Compound & Space group & Theory & Magnetization M [μ_B/atom] \\
\hline
KUSe₂Cl & P2₁/m & r2SCAN+rVV10 & 0.40 \\
Na₃ScCr₂S₆ & C2/m & r²SCAN & 0.00 \\